Calculated properties

a-GaZnO (Ga:Zn = 2:1), O atom (bonded to 2 Ga and 1 Zn; 2.77 Å from the defect) at an O vacancy (charge +2; the missing O was bonded to 2 Ga and 1 Zn; nearest metals Ga at 1.9 Å, Ga at 2.2 Å, Zn at 2.5 Å, Ga at 3.4 Å and Ga at 3.5 Å) by r2SCAN (remark: such values missed their lab check; a learned potential made the glass) → ¹⁷O quadrupole coupling constant (C_Q) 4.73 MHz, quadrupolar asymmetry parameter η_Q 0.79
amorphous In-Ga-Zn-O (In:Ga:Zn = 10:1:1), O atom (bonded to 2 In and 1 Zn; 2.88 Å from the defect) at an O vacancy holding one H (charge +1; as H on metal; the missing O was bonded to 3 In and 1 Zn; nearest metals In at 2.2 Å, In at 2.3 Å, Zn at 2.7 Å, In at 2.7 Å and Zn at 3.6 Å) by r2SCAN (remark: such values missed their lab check; a learned potential made the glass) → ¹⁷O quadrupole coupling constant (C_Q) -5.87 MHz, quadrupolar asymmetry parameter η_Q 0.68
amorphous In-Zn oxide (In:Zn = 1:5), O atom (bonded to 2 In and 2 Zn at 1.88 to 2.30 Å), defect-free, quenched sample 3 by r2SCAN with semicore states (remark: such values missed their lab check; a learned potential made the glass) → ¹⁷O quadrupole coupling constant (C_Q) -2.12 MHz
amorphous In-Ga-Zn-O (In:Ga:Zn = 5:1:6), O atom (bonded to 1 In and 3 Zn; 2.86 Å from the defect) at interstitial H (charge -1; as a hydroxyl; nearest metals Zn at 2.3 Å, Zn at 2.4 Å, Zn at 2.5 Å, In at 2.5 Å and Zn at 2.8 Å) by r2SCAN (remark: such values missed their lab check; a learned potential made the glass; it may ionize in a larger cell; metals trap two of the electrons, and in HSE06 such forms are almost never as stable as charge +1) → ¹⁷O quadrupole coupling constant (C_Q) 2.44 MHz, quadrupolar asymmetry parameter η_Q 0.40
amorphous In-Ga-Zn-O (In:Ga:Zn = 1:4:1), O atom (bonded to 1 In and 2 Ga; 3.18 Å from the defect) at an O vacancy (charge +2; the missing O was bonded to 1 In, 1 Ga and 1 Zn; nearest metals Zn at 2.2 Å, In at 2.4 Å, Ga at 2.7 Å, Ga at 3.2 Å and Ga at 3.8 Å) by LAK on r2SCAN geometries (remark: such values missed their lab check; a learned potential made the glass) → ¹⁷O quadrupole coupling constant (C_Q) 4.30 MHz
a-GaZnO (Ga:Zn = 1:2), O atom (bonded to 1 Ga and 3 Zn; 3.30 Å from the defect) at an O vacancy with one H 2.6 Å away (charge -1; as H on metal; the missing O was bonded to 4 Zn; the metals nearest to the vacant site are Zn at 1.5 Å, Zn at 1.6 Å, Zn at 1.8 Å, Zn at 2.1 Å and Zn at 3.5 Å) by HSE06 on r2SCAN geometries (remark: such values missed their lab check; a learned potential made the glass; metals trap two of the electrons, and in HSE06 such forms are almost never as stable as charge +1) → ¹⁷O quadrupole coupling constant (C_Q) -2.16 MHz
amorphous In-Ga-Zn-O (In:Ga:Zn = 3:2:1), O atom (bonded to 2 In and 1 Ga; to 2 In and 2 Ga without the defect; 3.73 Å from the defect) at interstitial H (charge -1; as a hydroxyl; nearest metals Ga at 2.3 Å, Ga at 2.5 Å, In at 2.6 Å, In at 3.1 Å and In at 3.2 Å) by HSE06 on r2SCAN geometries (remark: such values missed their lab check; a learned potential made the glass; metals trap two of the electrons, and in HSE06 such forms are almost never as stable as charge +1; includes a lasting rearrangement of the glass) → ¹⁷O quadrupole coupling constant (C_Q) 2.03 MHz
a-InGaZnO4, O atom (bonded to 2 In, 1 Ga and 1 Zn; 3.88 Å from the defect) at an O vacancy with one H 2.2 Å away (charge -1; as H on metal; the missing O was bonded to 1 In, 1 Ga and 1 Zn; the metals nearest to the vacant site are In at 1.6 Å, Ga at 1.7 Å, Zn at 2.5 Å, Zn at 2.7 Å and Ga at 3.7 Å) by LAK on r2SCAN geometries (remark: such values missed their lab check; a learned potential made the glass; metals trap two of the electrons, and in HSE06 such forms are almost never as stable as charge +1) → ¹⁷O quadrupole coupling constant (C_Q) -3.22 MHz
amorphous In-Ga-Zn-O (In:Ga:Zn = 1:3:6), O atom (bonded to 3 Ga; to 3 Ga and 1 Zn without the defect; 2.32 Å from the defect) at an O vacancy holding one H (charge +1; as H on metal; the missing O was bonded to 1 Ga and 3 Zn; nearest metals Zn at 1.6 Å, Ga at 2.3 Å, Zn at 2.5 Å, Ga at 3.0 Å and Zn at 3.2 Å) by r2SCAN (remark: such values missed their lab check; a learned potential made the glass) → ¹⁷O quadrupole coupling constant (C_Q) 5.97 MHz, quadrupolar asymmetry parameter η_Q 0.27
a-InGaO (In:Ga = 1:1), O atom (bonded to 2 In and 2 Ga at 1.99 to 2.23 Å), melt-quench model no. 7, without defects by LAK on r2SCAN geometries (remark: such values missed their lab check; a learned potential made the glass) → ¹⁷O quadrupole coupling constant (C_Q) 1.77 MHz
a-InGaO (In:Ga = 1:2), O atom (bonded to 2 In and 1 Ga; 2.87 Å from the defect) at an O vacancy with two H 3.5 and 4.1 Å away (charge 0; as two H on metals; the missing O was bonded to 1 In and 2 Ga; the metals nearest to the vacant site are Ga at 2.0 Å, In at 2.0 Å, Ga at 2.3 Å, In at 3.0 Å and In at 3.5 Å) by r2SCAN (remark: such values missed their lab check; a learned potential made the glass) → ¹⁷O quadrupole coupling constant (C_Q) 5.39 MHz, quadrupolar asymmetry parameter η_Q 0.71
amorphous In-Ga-Zn oxide (In:Ga:Zn = 3:1:1), O atom (bonded to 1 In, 1 Ga and 1 Zn; 2.48 Å from the defect) at an O vacancy holding one H (charge +1; as H on metal; the missing O was bonded to 2 In and 2 Zn; nearest metals Zn at 1.5 Å, In at 2.2 Å, In at 2.3 Å, Zn at 2.3 Å and Zn at 3.4 Å) by HSE06 on r2SCAN geometries (remark: such values missed their lab check; a learned potential made the glass; the sign means little, as η is near 1) → ¹⁷O quadrupole coupling constant (C_Q) -3.24 MHz